Formula & Symmetry & Method & Computed smallest direct gap [eV] \\
\hline
trigonal Ca$_2$F$_2$O & P$\bar{3}$m1, No. 164 & HSE06 & 6.35 \\